Simulation summary

intermetallic LaAu2AgZn2 [P-3m1, no. 164], in the unit cell of SrAu2AgZn2
functional: PBEsol+D3
calculated band gap Eg: 0.0 eV

intermetallic TiRh2In [Fm-3m, no. 225]
functional: r²SCAN
calculated band gap Eg: 0.0 eV